According to PBEsol, WRh2Al (P4/mmm) has an elastic stiffness constant C13 of 189.6 GPa, an elastic stiffness constant C33 of 376.5 GPa, an elastic stiffness constant C44 of 178.7 GPa, a Hill-averaged Poisson ratio of 0.262, an aggregate compressional wave velocity VP of 6.064 km/s and an aggregate shear-wave velocity VS of 3.444 km/s.
At the HSE06 level, LuPd (Cmcm) shows a calculated band gap of 0.00 eV.
At the PET-MAD-S 1.6 (machine-learned potential) level, Ga2NP (P3m1) shows a lowest zone-centre optic mode frequency (negative when imaginary) of 71.11 1/cm.
According to LDA, In4Al2AsSb5 (P3m1) (+2% (0001) biaxial strain) has a calculated band gap of 0.00 eV.